Calculations on an Y_Zr center in monoclinic MgZrNb2O8 (space group P2) (site fraction 1/4) with DFT (r2SCAN) yield a lattice parameter a of 4.850 Å, a unit-cell edge length b of 5.711 Å, a unit-cell parameter c of 5.105 Å, an average of the 6 shortest interatomic distances from the doping site of 2.235 Å and a relative change in volume per atom of 1.314 %. Calculations on a thin film exposing the (001) face of SrPd4Bi2 (approximately 11 Å thick, indexed in the ordered unit cell, with Sn on the outermost Bi sites) with N12 yield a workfunction of 3.63 eV.